First-principles data

## Ni(111) on BaWO4(101) (scheelite structure)
r²SCAN+rVV10 results
remark: this method failed a lab check: a work of adhesion's change between two substrates
work of separation: 0.60 J/m²
work of adhesion (at most twice the metal's surface energy): 0.60 J/m²
contact angle: 139 degrees

## P4/nmm SrHCl(001) on P-4m2 Si3Ge(210) [diamond structure (310)]
r²SCAN+rVV10 results
work of separation: 0.18 J/m²
shortest distance across: 2.91 Å
interface dipole: -0.28 eV

## P6/mmm LaCu2(10-11) on P63/mmc MoSe2(0001)
r²SCAN+rVV10 results
remark: this method failed a lab check: work of separation
work of separation: 1.00 J/m²

## abrupt SiO2/Si(110) interface containing interstitial chlorine, sheet concentration of 1.59×10¹⁴ atoms/cm²
HSE06 hybrid DFT results
remark: another sort of site lies lower; a nearly equal site gives another shift; energies inside the oxide are probably several eV too high; a lone dopant may differ; an idealized interface; this method failed its lab check
energy relative to the main interface site (as an interstitial, in the interior of Si): 2.01 eV
energy relative to the main interface site (in place of O, in the interface): -1.24 eV
energy relative to the main interface site (as an interstitial, in the interface): 0.00 eV
energy relative to the main interface site (as an interstitial, in the interior of SiO2): 1.24 eV

## I41/amd HfSiO4(110) on I4/mmm Na4OI2(001)
r²SCAN+rVV10 results
work of separation: 0.34 J/m²
shortest distance across: 2.46 Å
interface dipole: 0.42 eV

## cubic BP(110)/cubic YN(100) junction
r²SCAN+rVV10 results
work of separation: 0.60 J/m²
shortest distance across: 2.95 Å
interface dipole: 1.32 eV

## CoSi2(001) contact to Si(001) with a seven-fold interface and tin substituted for silicon there, sheet concentration of 1.69×10¹⁴ atoms/cm²
HSE06 hybrid DFT results
remark: a lone dopant may differ; an idealized interface; the same calculation in r2SCAN failed its lab check
electron barrier: 0.68 eV
hole barrier: 0.47 eV

## trigonal Mg4Nb2O9(0001)/trigonal HfSe2(0001) stack
r²SCAN+rVV10 with HSE06 band edges results
valence offset (film less substrate): -0.18 eV
conduction offset (film less substrate): 4.07 eV

## Immm V3B4(001) on P4/mbm Mo3B2(201)
r²SCAN+rVV10 results
work of separation: 4.85 J/m²
shortest distance across: 1.95 Å
contact potential: -0.64 eV

## orthorhombic AlGaN2(110)/cubic Fe(110) junction
r²SCAN+rVV10 results
remark: this method missed its lab check
static permittivity of the film's bulk crystal along the normal: 8.62
electronic permittivity of the film's bulk crystal along the normal: 4.74

## hexagonal Na3As(10-10)/triclinic Ca2V2O7(001) junction
r²SCAN+rVV10 results
work of separation: 0.57 J/m²
shortest distance across: 2.20 Å
interface dipole: -1.16 eV

## cubic Al(110)/tetragonal AlGaAs2(100) [zincblende (110)] junction
r²SCAN+rVV10 results
remark: this method failed a lab check: work of separation
work of separation: 1.16 J/m²

## Pa-3 CoS2(100) on P41212 MgAs4(101)
r²SCAN+rVV10 results
shortest distance across: 2.39 Å
interface dipole: 0.02 eV

## tetragonal Ba4Sb2O(001)/cubic CaTe(100) junction
r²SCAN+rVV10 results
work of separation: 0.36 J/m²
shortest distance across: 3.44 Å
interface dipole: -0.63 eV

## Si3Ge/amorphous ZrN0.52O1.22 interface
r2SCAN meta-GGA results
remark: a learned potential made the glass; this method failed its lab check
insulator density: 5.437 g/cm³
insulator's optical permittivity: 5.655

## Hf on amorphous Al2O3
r²SCAN with HSE06 band edges results
remark: a learned potential made the glass; doubtful
hole barrier: 4.826 eV